Computed values

CoPtNi₆ (space group P4/mmm), neutral Pt_Ni center (next to 4 Co and 8 Ni), 32-site supercell, all Δμ = 0 relative to the elemental phases by DFT-PBEsol → ΔEf -0.18 eV